Calculated properties

When TiSiO4 (P321) is calculated with LDA (remark: doubtful), the reciprocal of the direction-averaged inverse hole effective mass is 2.241 m₀.
When GeSi5 (No. 119) (at 1 GPa) is calculated with PBEsol, the volume per atom is 20.2 A^3/atom.
We ran WC on Nb6CN2 (P-31m) (P-31m order with 33% unlike pairs) (remark: doubtful: it includes the strain energy of another functional's geometry) and found that its ΔE vs. P312 order is 5.831 meV atom⁻¹.
When MgHgZn2S4 (P3m1) (P3m1 order with 10% unlike pairs) is calculated with r2SCAN, the volume per atom is 21.8 A^3/atom.